First-principles data

| crystal | symmetry | case | functional | frequency below which heat is carried in 100 nm grains (50%) [cm-1] | frequency below which heat is carried in 100 nm grains (90%) [cm-1] |
|---|---|---|---|---|---|
| Zn2P2S6 (zinc phosphorus trisulfide) | C2/m | calculated at 300 K | r2SCAN+rVV10 | 42 | 147 |